Calculated properties

We ran PBEsol on BaCaW2O8 (I-4, No. 82) (remark: doubtful) and found that its effective mass of electrons is 2.11 m_0.

When the (10-10) Co2NiSi6 surface (P-3m1, No. 164) (9.8 Å thick film) is calculated with PBEsol, the work function φ is 5.02 eV.

We ran PBE on the (001) Li2MnCoAs2 surface (P-4m2, No. 115) (18.7 Å thick film) (remark: doubtful) and found that its mean density of states in a window of roughly ±0.2 eV centred on EF is 0.581 states/eV per atom, its spin polarization near the Fermi level is -15.07 % and its largest local magnetic moment (spin contribution) is 2.299 Bohr magnetons.

When the Zn_Mg defect (site 2 of 2) in Mg4GeSnO8 (P3m1, No. 156) (site fraction 1/8) is calculated with LDA, the ΔE_sub is 3.03 eV.

When Ca3In2As4 (Pnnm, No. 58) is calculated with HSEsol, the calculated largest gap near EF is 0.794 eV and the calculated energy separation between the highest filled and lowest empty states is 0.794 eV.

We ran PBE on the (001) C54 TiSi2 surface (Fddd, No. 70) (8.6 Å thick film) and found that its surface formation energy is 1.91 J m-2.

When the V_Sb⁰ defect in IrSb3 (Im-3, No. 204) (in the antimony-rich limit, using a cell of 32 atoms) is calculated with PET-MAD-S 1.6 (machine-learned potential), the energy of formation is 3.49 eV.

We ran vdW-DF-C09 on the Hg_Ga defect (site 6 of 6) in Ga3P2As (Cm, No. 8) (x_Hg = 5.56%) and found that its calculated largest gap near EF is 0.878 eV and its calculated energy separation between the highest filled and lowest empty states is 0.000 eV.

We ran LDA on a film with its surfaces parallel to the (0001) planes of Si3N4 (thickness ≈ 7 Å) and found that its conduction band minimum below the vacuum level is 4.17 eV.

We ran HSEsol on a neutral S-on-Pb antisite in galena (PbS) (Fm-3m) (32-atom cell) and found that its calculated energy separation between the highest filled and lowest empty states is 0.353 eV, its net spin magnetization integrated over the cell is 1.997 Bohr magnetons and its largest local magnetic moment (spin contribution) is 0.622 Bohr magnetons.

When a neutral O interstitial in Al3GaN4 (Pm-3m) (32-atom cell, from the pure elements) is calculated with LAK (remark: doubtful: it includes the strain energy of another functional's geometry), the energy of formation is 1.81 eV.

When the Cu_Au defect in CoAuSi2 (Pmn21, No. 31) (x_Cu = 12.5%) is calculated with LDA, the mean density of states in a window of roughly ±0.4 eV centred on EF is 0.368 states/eV per atom.